Simulation summary

Within r2SCAN meta-GGA, the recoil ejection of O from the surface of initially bare TiN(100), then modified (N replaced by 2 O: 11.2 per nm²) (kick along the outward normal to the O atom, which has 2 O-Ti bonds to the surface and lies 0.08 Å below the highest atom, 0.71 nm² cell at 0 K) (remark: not checked against measurements) is found to have an energy to remove a neutral O atom to infinity without relaxation of 9.18 eV.